Calculated properties

Compound; Symmetry; System; Functional; ⟨d(N–Ge)⟩ (defect N, 3 neighbors, 64-site cell, 1 k-point) [angstrom]; Total spin magnetic moment [μB]
diamond-cubic Ge; Fd-3m; N on Ge's site next to Sn on Ge's site, at the measured lattice, charge 0, C3v symmetry; r2SCAN; 2.112; 1